| Crystal | System | Theory | Work function [eV] |
|---|---|---|---|
| MgZn2-type Al2Hf | (10-12) surface plane | r2SCAN | 4.1 |